Calculated properties

## Cr3Co7 (space group No. 12), using the Cr3Ir7 cell parameters
r2SCAN results
computed band gap: 0.00 eV

## RuCu2 (space group No. 63)
r2SCAN results
energy of formation: 0.27 eV per atom

## Pb3SnSeTe2S (space group No. 5)
r2SCAN results
volume: 31.5 Å³ per atom

## CaSnC2O6 (space group No. 148)
HSE06 results
computed band gap: 4.78 eV

## AgAuS2 (space group No. 12), (010) plane strained biaxially by +0.75%
rev-vdW-DF2 results
computed band gap: 0.00 eV

## C6Br6 (space group No. 14)
HSE06+D3(BJ) results
mean electron mass: 0.60 electron masses

## wurtzite CdSe (space group P63mc), -1.2% uniaxial strain along [1-100]
optB88-vdW results
mean electron mass: 0.05 electron masses
expt.: unstrained CdSe (wurtzite, P63mc): electron mass 0.13 m_e (300 K)

## ZrSe2 (space group No. 29)
SevenNet-l3i5 (machine-learned potential) results
volume: 23.6 Å³ per atom

## Cs2InI5 (space group No. 123)
r2SCAN+SOC results
volume: 52.0 Å³ per atom

## RbAlAsH (space group No. 186)
HSEsol results
computed band gap: 2.65 eV

## TaW3Se8 (space group No. 187)
r2SCAN+rVV10 results
lattice constant a: 3.345 Å
lattice constant c: 26.19 Å
density: 8.930 g/cm³
mean distance to the nearest neighbour: 2.549 Å

## Mg2Cd3InCu2 (space group No. 21)
PBEsol results
lowest optical phonon at the zone centre (negative if imaginary): 17.72 cm⁻¹